[optPBE-vdW] Ta4Co3IrGe4 [R3m] (remark: doubtful: it includes the strain energy of another functional's geometry): mixing energy relative to TaCoGe and TaIrGe in the P-43m structure = 12.99 meV/atom
[HSE06+D3] H2 Li1 N1 [C2/c, No. 15], freestanding sheet, 3-layer: cleavage energy E_cl = 0.3 J m-2
[DFT-r2SCAN] Sc1 Si1 Ti1 [P4/nmm, No. 129], vanadium atom occupying a titanium lattice site, 1/8 substitution: unit-cell parameter a = 3.875 angstrom, cell parameter along the c axis = 7.193 angstrom, mean distance between the dopant and its 8 nearest neighbours = 2.667 angstrom, volumetric strain based on volume per atom = -1.034 %
[DFT (LDA)] B5 N3 P2 [Imm2, No. 44], B_P^{0}, 70 atoms per supercell, pure elements as reference (remark: doubtful: it includes the strain energy of another functional's geometry): formation energy E_f = 1.1 eV
[DFT-r2SCAN] Ge6 Y5 [Cmmm, No. 65], Ga_Ge (9-fold site), dopant: Ga, 8.33% (remark: doubtful: the cells may differ in a second way, such as a distortion that only some of them made, so their differences needn't come from the stated change): mean density of states in a window of roughly ±0.4 eV centred on E_F = 0.405 states/eV per atom
[SOGGA11] Cu1 Pd2 Sn1 [P4/mmm, No. 123]: mean density of states in a window of roughly ±0.4 eV centred on E_F = 0.419 states/eV per atom
[DFT-r2SCAN] Br4 In1 K2 Na1 [P2/m, No. 10], O_i^{0}, calculated in a cell of 32 atoms: maximum change in position of a host atom = 0.694 angstrom
[DFT-PBEsol] silver zinc phosphate [I-4, No. 82], (100) facet, d_slab = 7.7 Å: CBM depth below vacuum = 4.8 eV
[DFT-r2SCAN] Ga1 Pd2 Y3 [P4/mmm, No. 123]: mean density of states in a window of roughly ±0.4 eV centred on E_F = 0.541 states/eV per atom
[SevenNet-0+D3(BJ) (machine-learned potential)] B1 Cu1 S1 Se1 [I212121, No. 24], Si_B, 1/10 substitution: energy of substitution = -0.1 eV
[DFT-HSE06] Ag3 K1 Te2 [C2/m, No. 12], (110) facet, d_slab = 8.6 Å: VBM depth below vacuum = 4.5 eV
[r2SCAN+D3(BJ)] Mo2 Nb1 Re1 S8 [Pmm2, No. 25], Mo_i^{0}, 24 atoms per supercell, pure elements as reference (remark: doubtful: the cells may differ in a second way, such as a distortion that only some of them made, so their differences needn't come from the stated change): formation energy E_f = 0.3 eV
[DFT (LDA)] Ag3 Au12 Pd1 [P4/mmm, No. 123], H_i^{0}, 32 atoms per supercell, pure elements as reference (remark: doubtful: it includes the strain energy of another functional's geometry): formation energy E_f = 0.0 eV
[HISS] Ba2 In1 Mg6 [C2/m, No. 12], (100) facet, d_slab = 15.9 Å: theoretical bandgap = 0.0 eV
[DFT-r2SCAN] Au1 Br2 Rb3 [I4/mmm, No. 139]: unit-cell parameter a = 4.906 angstrom, cell parameter along the c axis = 20.83 angstrom
[DFT-r2SCAN] CoSn4 [Ccce]: mean density of states in a window of roughly ±0.2 eV centred on E_F = 0.403 states/eV per atom